Computed values

sphalerite (zinc sulfide), Te_S, 1 in 16
functional: BEEF-vdW
substitution energy: 1.2 eV

Ag2Ga2SSe3 in C2, In_Ga, 1 in 8
functional: r²SCAN
substitution energy: 0.1 eV

Mg2SnZnO4 in Pmm2, Al_Zn, 1 in 4
functional: r2SCAN+D3(BJ)
substitution energy: -1.8 eV

LaYAl2 in P4/mmm, In_Al, 1 in 16
functional: LDA
remark: doubtful: it includes the strain energy of another functional's geometry
substitution energy: -0.3 eV

Ba2Si (dibarium silicide) in P31m, Bi_Si (3-fold site), 1 in 9
functional: PBEsol
substitution energy: -1.4 eV

Au3NbTe4 in P-43m, Se_Te, 1 in 16
functional: r2SCAN-L
remark: doubtful: it includes the strain energy of another functional's geometry
substitution energy: -0.2 eV

AcFBrI, O substituting for F in a sheet, 1 in 9
functional: SevenNet-0 (machine-learned potential)
substitution energy: 1.1 eV

zinc-blende indium antimonide, Al_In, 1 in 16
functional: r²SCAN
substitution energy: 0.0 eV